Simulation summary

aluminum nitride (AlN) [P63mc], intrinsic I2 fault on the (0001) plane, 2% biaxial compressive strain in the plane by PBEsol on r2SCAN geometries (remark: not checked against measurements) -> fault energy per unit area 140 mJ/m²
scandium nitride (ScN) [Fm-3m], anion-plane coherent twin interface on (111) by PBEsol on r2SCAN geometries (remark: not checked against measurements) -> fault energy per unit area 1337 mJ/m²
GaSb [F-43m], antiphase boundary on (110), under 2% tensile biaxial strain in the plane by HSE06 on r2SCAN geometries (remark: not checked against measurements; the cell has little or no gap) -> fault energy per unit area 197 mJ/m²
zinc telluride (ZnTe) [F-43m], anti-phase boundary on the (110) plane, after in-plane rigid-body translation from the ideal structure, 3% tensile strain normal to the plane, including work against the constant stress by HSE06 on r2SCAN geometries (remark: not checked against measurements) -> fault energy per unit area 1204 mJ/m²
BN [F-43m], (111) CTB, rotational twin, 3% compressive strain normal to the plane, including the work against the corresponding constant stress by PBEsol on r2SCAN geometries (remark: not checked against measurements) -> fault energy per unit area 143 mJ/m²
Ag [Fm-3m], intrinsic stacking fault (ISF) on (111), 2% in-plane biaxial tension (strain) by RPBE on r2SCAN geometries (remark: not checked against measurements) -> fault energy per unit area 16.1 mJ/m²
Ru [Fm-3m], intrinsic stacking fault (ISF) on (111), normal strain of −3% across the plane (negative = compressive), σ⊥ held at the resulting value and its work included by r2SCAN (remark: not checked against measurements) -> fault energy per unit area -829 mJ/m²
BeSe [F-43m], inclusion of four hexagonally stacked layers on (111), both faces together by r2SCAN (remark: not checked against measurements) -> fault energy per unit area 80.5 mJ/m², unrelaxed fault energy 84.8 mJ/m²
gallium arsenide (GaAs) [F-43m], intrinsic stacking fault (ISF) on (111), n = 2×10²⁰ cm⁻³ by HSE06 on r2SCAN geometries (remark: not checked against measurements) -> fault energy per unit area 44.8 mJ/m²
SiC [P63mc], single Shockley stacking fault (1SSF) (3,1) on the (0001) plane, 4H polytype, Zhdanov notation read towards the Si face, free-hole concentration p = 10×10²⁰ cm⁻³ by HSE06 on r2SCAN geometries (remark: not checked against measurements; the cell has little or no gap) -> fault energy per unit area 13.6 mJ/m²
GaP [F-43m], intrinsic stacking fault on (111), under 3% tensile strain along the plane's normal, counting the work against that constant stress by r2SCAN (remark: not checked against measurements) -> fault energy per unit area 31.9 mJ/m²
zinc selenide (ZnSe) [F-43m], anti-phase boundary on the (110) plane, after lateral rigid-body translation from the ideal structure, 2% in-plane biaxial tensile strain by HSE06 on r2SCAN geometries (remark: not checked against measurements) -> fault energy per unit area 1876 mJ/m²
Pt [Fm-3m], (111) CTB, εzz = +3% (z ∥ plane normal), enthalpy at the corresponding fixed σzz by RPBE on r2SCAN geometries (remark: not checked against measurements) -> fault energy per unit area 95.6 mJ/m²
gallium nitride (GaN) [P63mc], IDB* inversion domain boundary on (10-10) by HSE06 on r2SCAN geometries (remark: not checked against measurements) -> fault energy per unit area 308 mJ/m²
C [Fd-3m], (111) CTB by PBEsol on r2SCAN geometries (remark: not checked against measurements) -> fault energy per unit area 98.2 mJ/m²
Cu3Pd [Pm-3m], coherent twin boundary on (111) by LDA on r2SCAN geometries (remark: not checked against measurements) -> fault energy per unit area -12.0 mJ/m²
intermetallic CuZn [Pm-3m], anti-phase boundary on the (112) plane, R = 1/2[11-1] by r2SCAN (remark: this method missed its lab check) -> fault energy per unit area 125 mJ/m²
intrinsic SF on (111) in random-alloy ZB GaAs0.25P0.75, before any segregation by PBEsol on r2SCAN geometries (remark: the same calculation in r2SCAN missed its lab check) -> SFE 39.0 mJ/m²
Si [P63/mmc], I1 stacking fault on (0001) by HSE06 on r2SCAN geometries (remark: not checked against measurements) -> fault energy per unit area -39.2 mJ/m²
ZnO [P63mc], inversion domain boundary of the type IDB* on (10-10), under 3% tensile strain along the plane's normal, counting the work against that constant stress by r2SCAN (remark: not checked against measurements) -> fault energy per unit area 130 mJ/m²
(111) ISF in fcc Al0.917Ag0.083 solid solution with random site occupancy, before any segregation by RPBE on r2SCAN geometries (remark: the same calculation in r2SCAN missed its lab check) -> SFE 139 mJ/m²
intermetallic CuAu [P4/mmm], SISF on (111), displacement vector 1/6[11-2], after lateral displacement from the ideal structure by LDA on r2SCAN geometries (remark: the same calculation in r2SCAN missed its lab check) -> fault energy per unit area -27.4 mJ/m²
zinc sulfide (ZnS) [F-43m], anti-phase boundary on the (110) plane, after in-plane rigid-body translation from the ideal structure, 3% tensile strain normal to the plane, including work against the constant stress by r2SCAN (remark: not checked against measurements) -> fault energy per unit area 2483 mJ/m²
beryllium oxide (BeO) [P63mc], extrinsic stacking fault (ESF) on (0001) by r2SCAN (remark: not checked against measurements) -> fault energy per unit area 115 mJ/m², unrelaxed fault energy 117 mJ/m²
Cd [P63/mmc], cubic stacking inclusion, four layers thick, on (0001), for the two interfaces together by PBEsol on r2SCAN geometries (remark: not checked against measurements) -> fault energy per unit area 141 mJ/m²
Al3Sc [Pm-3m], superlattice intrinsic stacking fault on (111), with a shift of 1/3[-1-12], under 3% tensile strain along the plane's normal, counting the work against that constant stress by r2SCAN (remark: this method missed its lab check) -> fault energy per unit area 251 mJ/m²
indium antimonide (InSb) [F-43m], (111) CTB, twin related by rotation about the plane normal, not by reflection by LDA on r2SCAN geometries (remark: not checked against measurements) -> fault energy per unit area 18.2 mJ/m²
Hf [P63/mmc], (10-12) CTB by r2SCAN (remark: not checked against measurements) -> fault energy per unit area 455 mJ/m²
Ge [Fd-3m], coherent twin boundary on (111), under 3% compressive strain along the plane's normal, counting the work against that constant stress by PBEsol on r2SCAN geometries (remark: not checked against measurements) -> fault energy per unit area 40.7 mJ/m²
Cu [Fm-3m], (111) CTB, εzz = +3% (z ∥ plane normal), enthalpy at the corresponding fixed σzz by LDA on r2SCAN geometries (remark: not checked against measurements) -> fault energy per unit area 19.3 mJ/m²
Al [Fm-3m], intrinsic stacking fault (ISF) on (111), 2% biaxial compressive strain in the plane by r2SCAN (remark: not checked against measurements) -> fault energy per unit area 162 mJ/m²
cadmium selenide (CdSe) [F-43m], hexagonal stacking inclusion, four layers thick, on (111), for the two interfaces together by r2SCAN (remark: not checked against measurements) -> fault energy per unit area -2.1 mJ/m², unrelaxed fault energy -2.1 mJ/m²